ZnNi3V2 (P4/mmm); r²SCAN; formation energy: -0.21 eV/atom
Sn4Au3CuEu2 (C222); GGA-PBEsol; formation energy: -0.50 eV/atom
Sc2TeSe (P1); GGA-PBEsol; formation energy: -1.40 eV/atom
TiMo2TaSi4 (Pmm2); vdW-DF3-opt1 (remark: doubtful: it includes the strain energy of another functional's geometry); formation energy: -0.32 eV/atom
Ga6Sr (Pm-3m); DFT-LDA; formation energy: 0.11 eV/atom
trinickel phosphide (P6322); GGA-PBEsol; formation energy: -0.18 eV/atom [measured: Ni3P (I-4): formation enthalpy = -47.83 kcal/mol (298 K)]
Sn4LiNaCl10 (I422); MACE-MPA-0 (machine-learned potential); formation energy: -1.25 eV/atom
BaGa4O7 (Pmn21); GGA-PBEsol; formation energy: -2.14 eV/atom
Nb2Co3Cu (R-3m); LAK (remark: doubtful: it includes the strain energy of another functional's geometry); formation energy: 0.28 eV/atom
LaCoC2 (P41); r²SCAN; formation energy: -0.39 eV/atom
HfZrAg (I4mm); RPA@PBEsol (remark: doubtful: it includes the strain energy of another functional's geometry); formation energy: -0.12 eV/atom
MgTlSbBr6 (P-31m); GGA-PBEsol (remark: doubtful: it relaxed to a cell whose proportions differ from the given one's by over 8%); formation energy: -1.06 eV/atom
MnCo2La6 (P-31m); GGA-PBEsol; formation energy: 0.11 eV/atom
GaRhIrSc3 (I4/mmm); GGA-PBEsol; formation energy: -0.89 eV/atom
NaH2I (P21/m); DFT-LDA; formation energy: -0.77 eV/atom
Sn2TiHfSe2Te6 (P1); PET-OMat-S (machine-learned potential) (remark: doubtful: it includes the strain energy of another functional's geometry); formation energy: -0.48 eV/atom